Simulation summary

Ni adatom on a freestanding GaSe monolayer / dielectric-dependent range-separated hybrid r2SCAN (remark: the defect holds the carrier little better than the perfect sheet does; the same atoms are lower as another defect; such values missed their lab check) / ε(-2/-1) − E_v 3.82 eV / E_c − ε(-2/-1) -0.08 eV / absolute (-1/-2) transition level (vacuum level = 0) -2.97 eV
GeSi3 (P-4m2), substitutional Pd on the Ge site (Pd_Ge), an ordered alloy / HSE (remark: less sure for a partly filled d or f shell; this method missed its lab check) / ε(0/+1) − E_v 0.13 eV / donor ionization energy (0/+1) 0.79 eV